monoclinic B₂BiO₆Sr (space group C2/c) / r²SCAN (remark: has imaginary modes) / wavenumber of the most imaginary phonon mode -270 cm-1
tetragonal Cu₃O₄P (space group I4̄2m) / r²SCAN (remark: has imaginary modes) / wavenumber of the most imaginary phonon mode -113 cm-1
orthorhombic ClLaNb₂O₆ (space group Pnma) / r²SCAN (remark: has imaginary modes) / wavenumber of the most imaginary phonon mode -42 cm-1 / upper limit of the phonon spectrum 933 cm-1 / highest zone-centre LO frequency 933 cm-1
tetragonal O₅S₂Y₂Zr₂ (space group I4/mmm) / r²SCAN (remark: has imaginary modes) / wavenumber of the most imaginary phonon mode -57 cm-1 / upper limit of the phonon spectrum 941 cm-1 / highest zone-centre LO frequency 941 cm-1